Computed values

crystal, symmetry, method, volume per atom [A^3/atom]
HfSn3O8, Pmmm, PET-OMat-S (machine-learned potential), 12.7